DFT results

HfO2(-111) (monoclinic, clean surface), C atom (bonded to 3 H and In; C-In 2.16 Å) of intact adsorbed InMe3, coverage 0.76 × 10¹⁴ cm⁻² / r²SCAN on r²SCAN+rVV10 geometries / Bader charge of C (ground state): -0.38 e / Bader charge of C (with the core hole, counting its charge): -1.19 e / adsorbate's gain of Bader electrons with the core hole (which overstates the charge transfer): 0.12
α-cristobalite SiO2(101) with 4.9 single silanols per nm², C atom (in C2F3O2; bonded to 3 F and C) of the adsorbed product of the step OH* + CF3COOH → O2CCF3* + H2O, coverage 0.61 per nm² / r²SCAN on r²SCAN+rVV10 geometries (remark: the product may have lower forms) / Bader charge of C (ground state): 1.89 e / Bader charge of C (with the core hole, counting its charge): 0.94 e / adsorbate's gain of Bader electrons with the core hole (which overstates the charge transfer): 0.08
bare Ru(0001) surface, C atom (in CH3; bonded to 3 H, and to 3 Ru of the surface) of reacted Pt(MeCp)Me3 (split into C2H6Pt (on Ru), C6H7 (on Ru) and CH3 (on Ru)), coverage 0.99 × 10¹⁴ cm⁻² / r²SCAN on r²SCAN+rVV10 geometries (remark: other products may be lower) / Bader charge of C (ground state): -0.47 e / Bader charge of C (with the core hole, counting its charge): -1.19 e / adsorbate's gain of Bader electrons with the core hole (which overstates the charge transfer): 0.77
bare Mo(110) surface, C atom (in C2H6N; bonded to 3 H and N; one of 2 alike) of the adsorbed product of the step Ta(NMe2)5 → Ta(NMe2)4* + NMe2*, coverage 0.89 × 10¹⁴ cm⁻² / r²SCAN on r²SCAN+rVV10 geometries (remark: the product may have lower forms) / Bader charge of C (ground state): 0.37 e / Bader charge of C (with the core hole, counting its charge): -0.76 e / adsorbate's gain of Bader electrons with the core hole (which overstates the charge transfer): 0.62 / range of the initial-state C 1s shifts over the like atoms (highest less lowest): 0.28 eV